DFT results

NiHfSb (space group Pnma, orthorhombic)
functional: r2SCAN
spin polarisation of the current, negative for the minority spin: 0.0 %
lowest plasma frequency of any direction: 2.49 eV
highest plasma frequency of any direction: 3.55 eV
resistivity times mean free path: 20.4 10⁻¹⁶ Ω m²
resistivity times mean free path, along the best axis: 15.0 10⁻¹⁶ Ω m²
resistivity times mean free path, along the worst axis: 28.0 10⁻¹⁶ Ω m²

ScZr3Ni2 (space group Pmc21)
functional: r2SCAN
net moment: 0.00 μB/atom